Calculated properties

With r²SCAN+rVV10, we obtain for As4MgNi5 (space group Pmmn) a net magnetic moment of 0.00 μB/atom.
Calculations on Al2Ba2Se5 (space group C2/c) with r²SCAN+rVV10 yield a formation energy of -1.69 eV/atom.
Calculations on SnMo2O7 (space group P21/c) with r²SCAN+rVV10 yield a net magnetic moment of 0.02 μB/atom.
Calculations on Hg2O3Zn (space group P21/c) with r²SCAN+rVV10 yield a density of 10.19 g/cm³, an energy above competing phases of 82 meV/atom and a cohesive energy of 2.72 eV/atom.
With DFT (r2SCAN), we obtain for BaNiTe3 (space group P21/m) a formation energy of -0.90 eV/atom.
With r²SCAN+rVV10, we obtain for LaBiPdS5 (space group P21) a density of 5.87 g/cm³, an energy above competing phases of 65 meV/atom and a cohesive energy of 4.34 eV/atom.
With DFT (r2SCAN), we obtain for CaIrO4 (space group Pbcn) a calculated band gap of 0.83 eV.
Calculations on Co7Ni (space group Fm-3m) (double counting: fixed, bands: r2scan, kelvin: 600) with r²SCAN+DMFT at 600 K with a fixed double counting, paramagnetic yield a paramagnet's gap by DMFT of 0.0 eV, a paramagnet's largest lasting local moment along one axis by DMFT of 0.61 μB and a largest instantaneous local moment along one axis by DMFT of 1.56 μB.
Calculations on Fe2LaNaO12Os2Sr2 (space group P4/mmm) with r²SCAN+U yield a bulk modulus of 185 GPa.
With DFT-LDA, we obtain for the (2 0 -3) surface plane of FeNiY3 (space group C2/m) (ISPIN = 1) a surface energy of 1.01 J/m2.
Calculations on the (0 1 0) surface plane of BaO4S (space group Cmcm) with DFT (r2SCAN) yield a surface energy of 0.28 J/m2.
With PBEsol+DMFT at 600 K with a fixed double counting, paramagnetic, we obtain for GePd5 (space group C2/m) a paramagnet's gap by DMFT of 0.0 eV, a mass enhancement by DMFT of 1.06, an electronic heat capacity coefficient γ by DMFT, per formula unit of 6.0 mJ/(mol K²), a largest instantaneous local moment along one axis by DMFT of 0.69 μB and a paramagnet's largest lasting local moment along one axis by DMFT of 0.02 μB.